monoclinic cobalt monogermanide, (1 0 0) surface, 11.4 Å thick film
functional: MS2
remark: doubtful: it includes the strain energy of another functional's geometry
surface formation energy: 2.12 J/m^2

Cl<sub>5</sub>Cs<sub>3</sub>K<sub>2</sub> [No. 123], (1 1 0) surface, 11.5 Å thick film
functional: BLYP
remark: doubtful: it includes the strain energy of another functional's geometry
surface formation energy: 0.11 J/m^2

Cu<sub>4</sub>Sc<sub>3</sub>Y [No. 229]
functional: LDA
formation energy: -0.22 eV/atom

Cl<sub>4</sub>GePb [No. 31]
functional: revTPSS
remark: doubtful: it includes the strain energy of another functional's geometry
formation energy: -0.96 eV/atom

FeNi [No. 123], (1 1 0) surface, 6.9 Å thick film
functional: PBE
density of states within about 0.2 eV of the Fermi energy: 1.174 states/eV per atom
DOS spin polarization near E<sub>F</sub>: -69.38 %
maximum atom-resolved spin moment: 2.972 μ_B

GeSi<sub>9</sub> [No. 160], neutral germanium antisite on the silicon site (Ge<sub>Si</sub>) (site 3 of 9), Ge-rich case, periodic cell with 30 atoms
functional: LDA
remark: doubtful: it includes the strain energy of another functional's geometry
defect formation enthalpy ΔH<sub>f</sub>: 0.03 eV

HfSSnTe<sub>3</sub> [No. 6], 2D sheet, 1 ML
functional: LDA
remark: doubtful
density of states within about 0.2 eV of the Fermi energy: 0.262 states/eV per atom

Mg2Fe2Cl2I5Br, sheet
functional: r2SCAN
average nearest-neighbor distance ⟨d<sub>NN</sub>⟩: 2.674 Å
thickness t measured between outermost atomic centres: 3.427 Å
unit-cell parameter a: 7.846 Å
b lattice parameter: 13.77 Å
average distance between Br and its 3 nearest neighbours: 2.682 Å
average distance between I and its 3 nearest neighbours: 2.857 Å

Si2CGe [P-4m2], neutral C-on-Ge antisite, 32-atom cell, from the pure elements
functional: PBE+D3(BJ)
remark: doubtful: it includes the strain energy of another functional's geometry
defect formation enthalpy ΔH<sub>f</sub>: -0.89 eV

carbon [No. 227], (1 1 1) surface, H-capped slab of thickness 10.3 Å
functional: HSE06
electron affinity χ: 0.83 eV

BaO<sub>6</sub>SnSrTi [No. 47]
functional: PBEsol
formation energy: -2.77 eV/atom

Al<sub>3</sub>AsInP<sub>2</sub>Sb [No. 25]
functional: PET-OMat-S (machine-learned potential)
mean atomic volume: 25.0 Å^3/atom